{"formula": "aqueous [TaO(OH)3(H2O)2]", "case": "distorted octahedral, singlet", "xc": "ωB97M-V/SMD//B3LYP-D4 with no outer waters", "Wiberg bond index between tantalum and the oxo oxygen": 1.70, "WBI_min(Ta–OH)": 0.77, "greatest Wiberg bond index from Ta to a hydroxido ligand": 0.83, "minimum Ta–water Wiberg bond order": 0.19, "maximum Ta–OH₂ Wiberg bond index": 0.30}